According to GGA-PBE, Be2 Hg2 S3 Se1 [P3m1, #156] has a hole mass (harmonic mean over directions) of 0.274 m_e, a shear modulus (Hill average) of 24.42 GPa, a Young's modulus (Hill average) of 64.56 GPa, an elastic constant C11 of 81.14 GPa and an elastic constant C12 of 40.42 GPa.